Simulation summary

When Sc<sub>6</sub>Co<sub>5</sub>Pt in Cmmm is calculated with r²SCAN, the mean Sc Bader volume is 10.6 Å3, the mean Co Bader volume is 20.1 Å3 and the mean Pt Bader volume is 26.8 Å3.

When Ca<sub>2</sub>PtGe<sub>2</sub>Si in Fmmm is calculated with r²SCAN, the mean Ca Bader volume is 14.0 Å3, the mean Pt Bader volume is 30.3 Å3, the mean Ge Bader volume is 25.2 Å3 and the mean Si Bader volume is 20.9 Å3.

When BaMgZnO3 in Cmcm is calculated with r²SCAN, the mean Ba Bader volume is 23.1 Å3, the mean Mg Bader volume is 4.7 Å3, the mean Zn Bader volume is 9.2 Å3 and the mean O Bader volume is 14.4 Å3.

When Zr<sub>2</sub>Ni<sub>6</sub>Si in C2/m is calculated with r²SCAN, the mean Zr Bader volume is 12.8 Å3, the mean Ni Bader volume is 12.7 Å3 and the mean Si Bader volume is 12.7 Å3.